First-principles data

MoMnPt6 [#123] by r2SCAN meta-GGA (remark: metallic, and in good metals electrons carry most of the heat) => bulk-to-shear modulus ratio 2.41, longitudinal wave velocity 4.64 km s⁻¹, v_t 2.40 km s⁻¹, Debye-averaged speed of sound 2.68 km s⁻¹, θ_D 323 K, minimal lattice thermal conductivity (k_min) 0.86 W/m·K
TiPd3Sn [Cmcm] by r2SCAN meta-GGA => imaginary part of the interband dielectric function at 3 eV 22, imaginary part of the interband dielectric function at 5 eV 7.2
SrLa7 [#71] by r2SCAN meta-GGA => E_form 0.03 eV/atom
Sr2ScHfAs4 [P2/m] by r2SCAN+rVV10 => shear modulus G 37.7 GPa, E 96.0 GPa, Poisson ratio 0.27, mass density 5.87 g cm⁻³, bulk modulus (K) 70.0 GPa, universal anisotropy factor A_U 1.6
Sc8C4O [#166] by r2SCAN meta-GGA => 400–700 nm absorption cross section per volume of a sphere in water in the small-particle limit 18 μm²/μm³, 700–1350 nm absorption cross section per volume of a sphere in water in the small-particle limit 5.3 μm²/μm³
Mg2VNi3Sb3 [#9] by r2SCAN meta-GGA => ⟨V_Bader⟩(Mg) 5.8 Å³, ⟨V_Bader⟩(V) 11.7 Å³, ⟨V_Bader⟩(Ni) 16.9 Å³, ⟨V_Bader⟩(Sb) 27.8 Å³
K4CrNp3S8 [#166] by r2SCAN+rVV10 => shortest Cr–S bond length 2.62 Å, shortest Np–S bond length 2.79 Å, shortest K–S bond length 3.12 Å
Ca2Pd3Ga5 [#72] by r2SCAN meta-GGA => bulk resistivity times mean free path along the axis where the product is largest 24.6 ×10⁻¹⁶ Ω m²
Y3ScSi2C [#71] by r2SCAN meta-GGA => intensity reflection coefficient at 450 nm 42 %, intensity reflection coefficient at 550 nm 47 %, intensity reflection coefficient at 633 nm 49 %, intensity reflection coefficient at 650 nm 48 %
Ca4Hf4O11 [#6] by r2SCAN shifted to the HSE06 gap => refractive index at 589 nm in a direction 43° from the a axis 2.31, refractive index along the b axis at 589 nm 2.45, refractive index (589 nm, 43° from c) 2.49
CuGeSbO5 [#15] by r2SCAN meta-GGA => shear modulus G 58.5 GPa, E 152 GPa, Poisson ratio 0.30, mass density 5.90 g cm⁻³, bulk modulus (K) 118 GPa, universal anisotropy factor A_U 0.69
FeCuAl2 [P4/mmm] by r2SCAN meta-GGA => shortest Cu–Al bond length 2.54 Å, shortest Fe–Al bond length 2.54 Å
Hf2Pt2In [P4/mbm] by r2SCAN meta-GGA => atomic volume 19.1 Å³ per atom
C16H16N2O3S [#2] by r2SCAN+rVV10 shifted to the HSE06 gap => refractive index at 589 nm in a direction 27° from the a axis 1.65, real part of the refractive index at 589 nm with the electric field 46° off the b axis 1.96, refractive index (589 nm, 24° from c) 2.11
SrGe2 [#166] by r2SCAN meta-GGA => E_form -0.54 eV/atom
Ru2O3F3 [R-3] by r2SCAN meta-GGA => effective mass of conduction electrons within the a–b plane 0.99 m0, electron mass parallel to the c-axis 1.6 m0